First-principles data

[DFT (r2SCAN)] low-density a-InGaZnO4 (4.75 g/cm³) with interstitial O, at a site where it rests at charge 0 as a peroxide ion, with O bonded to Ga at 1.94 Å, Zn at 2.21 Å, and O bonded to Ga at 2.05 Å, In at 2.21 Å, Fermi level at the conduction band minimum, against ½O2 (remark: a learned potential made the glass; not checked against measurements, and a related check on crystals missed; one site in one model; includes a lasting rearrangement of the glass): defect formation energy E^f[X^q] for q = -2 = -1.54 eV
[optB88-vdW//rev-vdW-DF2] cyclo[CCHCH(O)CHCHCH] adsorbed on Ir(111) (remark: the same calculation in rev-vdW-DF2 missed its lab check): ΔE_form with H2O, CH4 and H2 gases as the energy reference = 6.18 eV
[DFT (r2SCAN)] N_O defect in a-Ga-Zn-O (Ga/Zn = 1/2), O site originally coordinated by Ga (1.82 Å) and two Zn (1.92, 1.99 Å), E_F at the CBM, referenced to ½N2 and ½O2 (remark: a learned potential made the glass; not checked against measurements, and a related check on crystals missed; one site in one model; the holes would rather be in the valence band): defect formation energy E^f[X^q] for q = +1 = 6.05 eV
[DD-PBE0] interstitial O in a non-crystalline In-Ga-Zn mixed oxide (In:Ga:Zn = 4:2:3 by moles of metal), site relaxing to a peroxide at q = 0, d(O–In) = 2.11, 2.29 Å on the first O and 2.17, 2.21 Å on the second, E_F = E_CBM, μ_O = ½E(O2) (remark: a learned potential made the glass; not checked against measurements, and a related check on crystals missed; one site in one model): defect formation energy E^f[X^q] for q = 0 = 1.00 eV, defect formation energy E^f[X^q] for q = -2 = -0.85 eV
[optB88-vdW//rev-vdW-DF2] c-CH2CH2CH2CHCHCH/Mo(111) (remark: the same calculation in rev-vdW-DF2 missed its lab check): energy of formation from CH4(g) and H2(g) = 3.95 eV
[rev-vdW-DF2] c-C(CHCH)CHCHCHCH/Ru(10-11) (remark: this method missed its lab check): energy of formation from CH4(g) and H2(g) = 4.93 eV
[optB88-vdW//rev-vdW-DF2] SiH3 adsorbate on Rh(111) precovered with acetylacetonate (acac) at an areal density of 1.3 nm⁻², 1.57 nm² cell, acac: acetylacetonate (remark: the same calculation in rev-vdW-DF2 missed its lab check on clean surfaces; a bond is so stretched that an adsorbate may be little more than its pieces; an adsorbed state may be short-lived): energy of formation from SiH4(g) and H2(g) = -1.99 eV
[r2SCAN+rVV10//rev-vdW-DF2] adsorbed ZnCl on Co(0001) (remark: the same calculation in rev-vdW-DF2 missed its lab check): E_form (ref. Zn(s), HCl(g), H2(g)) = -1.52 eV